First-principles data

Q: What does DFT-r2SCAN give for Te (space group P3₁21, no. 152)?
A: The lattice constant a is 4.577 Å, the lattice constant c is 5.902 Å, the density is 5.936 g/cm³, the mean distance to the nearest neighbour is 2.826 Å and the shortest distance between two atoms is 2.826 Å.
Measurements on it find a = 4.457, c = 5.927 Å (trigonal (A8)) and a density of 6.235 g/cm³ (hexagonal A8, X-ray).

Q: What does DFT-PBEsol give for a neutral native Ta interstitial in TaNbC (space group P3m1, no. 156) (27-atom supercell)?
A: The density of states within about 0.4 eV of the Fermi level is 0.405 states/eV per atom.

Task: estimate the DFT-PBE result for a neutral native Al interstitial in NiAs-type AlAs (space group P6₃/mmc, no. 194) (supercell size: 72 atoms, chemical potential limit: As-rich) (remark: doubtful: it includes the strain energy of another functional's geometry).
Answer: formation energy 1.74 eV

Task: estimate the DFT-PBE result for the (100) surface of MgZnTe2 (space group Pmn21) (8.9 Å film).
Answer: ionization energy 5.61 eV